{"formula": "VP2O7", "sg": "C2/c, #15", "xc": "r²SCAN+U", "MFP above which phonons contribute half of κ_L at 600 K from the Boltzmann transport equation with r²SCAN+U [nm]": 13.6, "Γ_4ph/Γ_total of heat-carrying phonons at 600 K (r2SCAN+U, BTE) [%]": 17.2}
{"formula": "CaLaCrTiO6", "sg": "Pc, #7", "xc": "r²SCAN+U", "MFP above which phonons contribute half of κ_L at 600 K from the Boltzmann transport equation with r²SCAN+U [nm]": 28.1, "Γ_4ph/Γ_total of heat-carrying phonons at 600 K (r2SCAN+U, BTE) [%]": 13.3}